Calculated properties

Bi<sub>4</sub>U<sub>3</sub>Y in Pm-3m; PBEsol+SOC; net magnetization: 0.84 μB per atom
Co3Ni2Ag in P-6m2, (11-20) surface, 7.6 Å film; PBEsol; net magnetization: 1.08 μB per atom
NiPt<sub>2</sub>Ru<sub>3</sub> in Cm, (010) face, 4.1 Å film; r2SCAN; net magnetization: 0.72 μB per atom
IrSr<sub>2</sub>O<sub>3</sub>, (100)-oriented slab, about 7 Å thick (on the ordered crystal's own axes), with Co for the outermost Ir; PBEsol (remark: doubtful); net magnetization: 0.14 μB per atom